Calculated properties

YI₃ (yttrium triiodide), neutral yttrium-site vacancy (VY) in a sheet, 32-atom simulation cell by DFT-PBEsol -> distance between the outermost atomic planes 5.067 Å, mean outward NN displacement Δr around the defect -0.044 Å, largest atomic shift in the host crystal 1.264 Å
PtCo₂ (space group No. 62), (100) face, 10.3 Å thick layer by DFT-PBEsol -> electron work function 4.78 eV
WCrO4 (space group Cmmm), (010) surface, 13.4 Å film by DFT (r2SCAN) (remark: not the ground state) -> net spin moment 0.57 Bohr magnetons per atom
TiHfTe₄ (space group No. 74) by DFT (r2SCAN) -> a-axis length 7.947 Å, b lattice parameter 8.098 Å, lattice parameter c 11.30 Å
CrMn₂GeN (space group No. 140) by MACE-MPA-0 (machine-learned potential) (remark: doubtful) -> formation energy per atom -0.32 eV per atom
Mo₃TaSe₆Te₂ (space group No. 8), neutral tellurium-on-molybdenum antisite defect (TeMo) (site 1 of 3), 24-atom simulation cell by r²SCAN+rVV10 -> mean outward NN displacement Δr around the defect 0.238 Å, largest atomic shift in the host crystal 0.345 Å
RbAlO₂ (rubidium aluminate) (space group No. 122), (110) face, 7.9 Å thick layer by HSE12s -> electron affinity 1.33 eV
škáchaite (CoCaC₂O₆), sulfur on the oxygen site (SO), sublattice concentration 1/24 by hybrid DFT (HSE06) -> computed widest DOS gap near the Fermi level EF 4.177 eV, computed energy gap between occupied and unoccupied states 4.177 eV, net spin magnetization integrated over the cell 12 μB, highest spin moment of any atom 2.736 μB
CsBr₂ (space group No. 139), (110) face, 3.4 Å thick layer by DFT (r2SCAN) -> electron affinity 3.24 eV
Y7CoI12 (space group R-3), neutral I vacancy (site 1 of 2), 40-atom cell, from the pure elements by MACE-MPA-0 (machine-learned potential) -> E_f 2.90 eV
Al₂FeSc (space group No. 123), (110) face, 8.3 Å thick layer by hybrid DFT (HSE06) -> electron work function 3.50 eV
Na2LiScCl6 (space group R3), Sr substituting for Na (site 2 of 2), 1 in 6 by DFT (r2SCAN) -> a-axis length 6.781 Å, lattice parameter c 17.74 Å, average nearest-neighbor distance at the 6-coordinate dopant site 2.910 Å, ΔV_atom/V_atom 2.278 %
Ti₅Te₄ (space group No. 87), (110) face, 14.3 Å thick layer by r²SCAN+SOC -> electron work function 3.81 eV
Mg2Zr6Co3Ru5 (space group Pm) by MACE-MPA-0 (machine-learned potential) -> atomic volume 16.4 Å3/atom
KIBr₂ (space group No. 166), chlorine on the bromine site (ClBr), sublattice concentration 1/14 by hybrid DFT (HSE06) -> ΔE_sub -0.19 eV
Ti3Co2Cu3 (space group P-62m), (10-10) surface, 5.6 Å film by WC -> near-Fermi-level density of states (DOS, window half-width ≈ 0.2 eV) 1.145 states/eV per atom